Computed values

crystal & system & theory & remark & eQV_zz/h at the ⁷⁵As nucleus [MHz] & asymmetry parameter η \\
\hline
cubic GaAs & Zn–Si complex (Zn(Ga)–Si(As)), charge -1, spin 1/2, about C3v symmetry, nucleus: As with 4 Ga at 2.45 to 2.48 Å, 3.95 Å from the atom with the most spin, mean of 3 alike & hybrid DFT (HSE06) & rough, as it's sensitive to the k-mesh & -6.87 & 0.88 \\